Computed values

hybrid DFT (HSE06) gives LiPd₂Au₉ [P3̄m1, #164] a volume of 16.8 Å³/atom.
PET-MAD-S 1.6 (machine-learned potential) predicts that Sb₄AlN₅ [I4̄m2, #119] has a volume of 16.9 Å³/atom.